Computed values

At the PBEsol level, ScRu₂As₂ in I4/mmm shows a heat of formation of -0.57 eV/atom.
According to MACE-MPA-0 (machine-learned potential), CuPO₃ in P4₂/mnm has a heat of formation of -1.60 eV/atom.
According to OFR2, Au₂Mn in I4/mmm has a heat of formation of -0.16 eV/atom.
At the MACE-MPA-0 (machine-learned potential) level, RuCoCuAl in P4mm shows a heat of formation of -0.09 eV/atom.
At the mBEEF level, inverse Heusler Ti₂FeGa shows a heat of formation of -0.16 eV/atom.
According to MACE-MPA-0 (machine-learned potential), PtTa₂S₂Se₄ in P3m1 (remark: doubtful: it includes the strain energy of another functional's geometry) has a heat of formation of -0.50 eV/atom.
At the optB86b-vdW level, La₂Pd₄Al₃Si in P4̄m2 (remark: doubtful: it includes the strain energy of another functional's geometry) shows a heat of formation of -0.87 eV/atom.
According to r2SCAN, Ag₂PbSiO₄ in I4̄ has a heat of formation of -1.45 eV/atom.
At the mBEEF level, In₆AlSb₇ in R3m (remark: doubtful: it includes the strain energy of another functional's geometry) shows a heat of formation of -0.20 eV/atom.
At the RPA@r2SCAN level, NaAlSiS₄ in I4̄ shows a heat of formation of -1.27 eV/atom.
According to SCAN, Ti₂Cr in I4/mmm has a heat of formation of 0.06 eV/atom.
According to BEEF-vdW, Ba₄Pd₄Li₃CdZn₄ in R3m has a heat of formation of -0.43 eV/atom.